Computed values

rSCAN predicts that Ge$_{5}$SnN$_{8}$ (Pm) has an electron effective mass of 0.21 m_e.

WC gives SrPbTi2O6 (P4/mmm) (-2% uniaxial strain along [001]) (remark: doubtful) an electron effective mass of 0.61 m_e.

GGA-PBEsol gives SnGe$_{2}$Si$_{3}$N$_{8}$ (Pm) (+1.2% biaxial strain in the (001) plane) an electron effective mass of 0.35 m_e.

GGA-PBE predicts that Ga$_{6}$PAs$_{5}$ (Cm) has an electron effective mass of 0.02 m_e.

PBE+D3(BJ) gives γ-triphosphorus pentanitride (-1.2% biaxial strain in the (001) plane) an electron effective mass of 0.94 m_e.

GGA-PBEsol predicts that SnSSe (Cc) has an electron effective mass of 0.22 m_e.

GLLB-SC predicts that monoclinic hafnia (P2$_{1}$/c) (at 2.5 GPa) has an electron effective mass of 1.32 m_e.

PBE+D3(BJ) gives Zn6S5Se (P3m1) an electron effective mass of 0.15 m_e.

PBE+D3(BJ) gives Al8Te4Se3S (P3m1) an electron effective mass of 0.55 m_e.

DFT-LDA predicts that orthorhombic CsPbSnBr5 (Fmmm) has an electron effective mass of 0.42 m_e.

GGA-PBEsol gives AlLuSc$_{2}$O$_{6}$ (P-6m2) an electron effective mass of 0.59 m_e.

PBE+D3(BJ) predicts that KLaSn2O6 (P4/mmm) (-3% uniaxial strain along [001]) has an electron effective mass of 0.20 m_e.

revPBE gives Ge$_{4}$SnSiN$_{8}$ (R3m) (-1% biaxial strain in the (0001) plane) an electron effective mass of 0.22 m_e.

PBE+D3(BJ) predicts that AlB$_{4}$P$_{5}$ (Cm) (remark: doubtful) has an electron effective mass of 0.31 m_e.

rev-vdW-DF2 predicts that HgSWO$_{6}$ (P-42$_{1}$m) (remark: doubtful) has an electron effective mass of 1.86 m_e.

rVV10 predicts that TiSiO$_{4}$ (titanium orthosilicate) (P2/c) (at 16 GPa) has an electron effective mass of 2.23 m_e.

DFT-LDA gives GaInCu$_{2}$O$_{4}$ (P-3m1) an electron effective mass of 0.45 m_e.

r²SCAN gives Al$_{2}$Ga$_{3}$InN$_{6}$ (Cm) (-1% biaxial strain in the (001) plane) an electron effective mass of 0.22 m_e.

GGA-PBE predicts that AgScRb$_{2}$Cl$_{6}$ (P4/mmm) (+3% uniaxial strain along [110]) (remark: doubtful: the result may have an error that comes from the set-up or the analysis) has an electron effective mass of 2.77 m_e.

GGA-PBE predicts that LiNa$_{2}$S$_{3}$ (Amm2) (+1% biaxial strain in the (001) plane) has an electron effective mass of 0.35 m_e.

PBE+D3 gives Ga$_{2}$SeS (P6$_{3}$mc) (+2% uniaxial strain along [1-100]) an electron effective mass of 0.14 m_e.

GLLB-SC gives MoW$_{3}$Se$_{6}$Te$_{2}$ (P3m1) (-0.75% biaxial strain in the (0001) plane) an electron effective mass of 0.52 m_e.

revPBE+D3(BJ) predicts that Al$_{3}$GaN$_{4}$ (P3m1) (-1.5% biaxial strain in the (0001) plane) has an electron effective mass of 0.29 m_e.

GFN1-xTB (tight binding) gives alpha-silicon nitride (P31c) (-1% biaxial strain in the (0001) plane) an electron effective mass of 0.94 m_e. Experimentally, Si3N4 (amorphous) has an electron mass of 0.5 m_e (film, approximate value).

MS2 gives AlGa$_{3}$As$_{4}$ (Pmm2) an electron effective mass of 0.08 m_e.

rev-vdW-DF2 predicts that WMoSe4 (P-6m2) (+2.4% biaxial strain in the (0001) plane) has an electron effective mass of 0.75 m_e.

GGA-PBEsol predicts that GeSiO$_{4}$ (P-6m2) (at 8 GPa) has an electron effective mass of 0.55 m_e.

GGA-PBEsol gives AlInSc$_{2}$N$_{4}$ (P4/mmm) an electron effective mass of 0.27 m_e.

DFT-LDA predicts that InSc$_{3}$N$_{4}$ (C2/m) (-1% biaxial strain in the (001) plane) has an electron effective mass of 0.45 m_e.

r2SCAN+rVV10 predicts that ZnSnO$_{2}$ (P4mm) has an electron effective mass of 0.52 m_e.

PBE+D3(BJ) predicts that SnHfCl$_{8}$ (P2) (-1.5% uniaxial strain along [100]) (remark: doubtful) has an electron effective mass of 3.02 m_e.

WC gives GaYN$_{2}$ (R-3m) an electron effective mass of 0.41 m_e.